DFT results

| Crystal | Space group | System | Theory | Remark | Result |
|---|---|---|---|---|---|
| CdAsP | No. 24 | - | at 0 K, r2SCAN | - | largest clamped electro-optic coefficient 0.56 pm/V; clamped n³r/ε in the optimal direction (ε parallel to the applied field) 1.19 pm/V; largest product of refractive index cubed and clamped Pockels coefficient 20.3 pm/V |
| Li2BaMg10 | Fmmm | (012) surface | r²SCAN | - | E_surf 0.72 J m⁻² |
| Bi3SrBa4O12 | No. 229 | - | r²SCAN | - | V/N 16.6 Å³/atom |
| monoclinic BaIrO3 | C2/m | (11-1) surface | r²SCAN | perhaps lowered by a distortion | E_surf 0.78 J m⁻² |